Computed values

PET-OMat-S (machine-learned potential) gives Hf<sub>5</sub>Al<sub>4</sub> (space group P6<sub>3</sub>/mcm) (remark: without LO-TO splitting) a highest zone-center phonon of 338 cm-1.
r2SCAN meta-GGA gives Cu<sub>2</sub>GeTe<sub>3</sub> (space group Fdd2) a density of 6.009 g/cm³, a mean distance to the nearest neighbour of 2.566 Å, a lattice constant a of 8.476 Å, a lattice constant b of 25.39 Å, a lattice constant c of 11.97 Å and a shortest distance from Cu to another atom of 2.547 Å. Experiment gives Cu2GeTe3 (phase not stated) a density of 5.95 g/cm³ (300 K).
PET-OMAD-S+D3(BJ) (machine-learned potential) gives TiSeS4 (space group P2/m) (-3.6% biaxial strain in the (100) plane, other dimensions held) (remark: doubtful: it relaxed to a cell whose proportions differ from the given one's by over 8%) an energy relative to the unstrained cell of 28.65 meV/atom and a mean in-plane stress, positive in tension of -7.551 GPa.
DFT (PBEsol) predicts that MnPt4Zn3 (space group Pmmm) has a magnetic moment of 0.6 μB/atom.
MACE-MPA-0 (machine-learned potential) predicts that CoPt2 (space group I4/mmm) (+2% biaxial strain in the (001) plane) has an energy relative to the unstrained cell of 10.64 meV/atom and a mean in-plane stress, positive in tension of 5.610 GPa.
PET-OMat-S (machine-learned potential) gives NbNi<sub>6</sub>Si (space group P4/mmm) (remark: without LO-TO splitting) a highest zone-center phonon of 295 cm-1.
DFT (PBEsol) predicts that CoZn (space group Pmmn) (keeping the PdZn lattice) has a mean distance to the nearest neighbour of 2.464 Å and a mean distance from the Co site to its 12 nearest neighbours of 2.683 Å.
vdW-DF2 predicts that CdSr2PtO5 (space group Immm) has a density of states within about 0.2 eV of the Fermi level of 0.254 states/eV per atom.
MACE-MPA-0 (machine-learned potential) predicts that Sr<sub>4</sub>ZnCdGe<sub>4</sub>O<sub>2</sub>S<sub>12</sub> (space group P-4) has an elastic constant C44 of 16.48 GPa, a Poisson's ratio (Hill average) of 0.285, a longitudinal speed of sound in a polycrystal of 4.366 km/s, a transverse speed of sound in a polycrystal of 2.392 km/s and an elastic Debye temperature of 273.6 K.
HSEsol gives CsIrF<sub>6</sub> (space group R-3m) a magnetic moment of 0.2 μB/atom.
HSE12s predicts that LaCu<sub>3</sub>O<sub>4</sub> (space group Pm-3n) has a computed band gap of 0.0 eV.
DFT-LDA predicts that V<sub>4</sub>Mn<sub>5</sub>O<sub>12</sub> (space group C2/c) has a computed band gap of 0.0 eV.